a shorted thin-film capacitor of wurtzite-structured ZnO(0001) with Ta-terminated TaC(111) as top and bottom electrodes (8 cation planes thick, rock-salt TaC strained to fit the film, single domain, planes counted from the interface that the polarization points away from) was studied in r2SCAN+rVV10 (remark: not checked against measurements; an interface reacted), where its avg. cation Bader charge, cation plane no. 1 equals 1.25 e, its avg. cation Bader charge, cation plane no. 2 equals 1.25 e, its avg. cation Bader charge, cation plane no. 3 equals 1.26 e, its avg. cation Bader charge, cation plane no. 4 equals 1.26 e, its avg. cation Bader charge, cation plane no. 5 equals 1.26 e and its avg. cation Bader charge, cation plane no. 6 equals 1.27 e.